MACE-MPA-0 (machine-learned potential) predicts that the (010) surface of Ca2Ni in Pnma (3.9 Å film) has a surface energy of 0.6 J/m2.
SevenNet-0 (machine-learned potential) predicts that the (10-10) surface of TiNb2C in P63/mmc (8.0 Å film) has a surface energy of 2.5 J/m2.
PET-OMat-S (machine-learned potential) predicts that the (110) NbIr4Al5 surface in P4/mmm (4.2 Å slab) has a surface energy of 1.9 J/m2.
HSE12s gives the (101) surface of Ti6C2N in P42/mnm (8.7 Å film) (remark: doubtful: it includes the strain energy of another functional's geometry) a surface energy of 3.2 J/m2.